DFT results

According to HISS, the (0001) surface of MgPd4Sn2 (R-3m) (21.7 Å film) (remark: doubtful: it includes the strain energy of another functional's geometry) has a surface energy σ of 0.63 J m⁻².
According to r2SCAN, the (010) surface of LaCO (C2/m) (4.0 Å film) (remark: doubtful: it includes the strain energy of another functional's geometry) has a surface energy σ of 0.83 J m⁻².
At the PET-OMat-S (machine-learned potential) level, the (101) face of AgZn4 (I4/mmm) (8.2 Å film) shows a surface energy σ of 0.62 J m⁻².
According to PBEsol, the (100) face of Ca2CuF8 (C2/m) (4.4 Å film) has a surface energy σ of 0.57 J m⁻².
At the optPBE-vdW level, the (10-10) face of CuAuO2 (P63/mmc) (7.7 Å film) (remark: doubtful: it includes the strain energy of another functional's geometry) shows a surface energy σ of 0.29 J m⁻².
According to SCAN+rVV10, the (100) face of Nb2Rh (I4/mcm) (6.2 Å film) (remark: doubtful: it includes the strain energy of another functional's geometry) has a surface energy σ of 2.82 J m⁻².
At the r²SCAN+D3(BJ)-ATM+SOC level, the (001) face of Sr3ZnIn (Cmcm) (11.3 Å film) (remark: doubtful: it includes the strain energy of another functional's geometry) shows a surface energy σ of 0.59 J m⁻².
According to PBEsol, the (100) face of LaCoNiAs2 (I-4m2) (4.1 Å film) has a surface energy σ of 1.11 J m⁻².
According to PBEsol, the (001) face of HfZrCuSi4 (Cmcm) (7.3 Å film) has a surface energy σ of 2.00 J m⁻².
According to PBEsol, the (110) surface of Fe5CoNi4 (P4/mmm) (3.5 Å film) has a surface energy σ of 2.74 J m⁻².
At the HSE06 level, the (100) surface of Ag2Al (C2/c) (10.6 Å film) (remark: doubtful: it includes the strain energy of another functional's geometry) shows a surface energy σ of 0.97 J m⁻².
At the HSE06 level, the (001) surface of BaCuGa2 (Cmcm) (10.6 Å film) (remark: doubtful: it includes the strain energy of another functional's geometry) shows a surface energy σ of 0.86 J m⁻².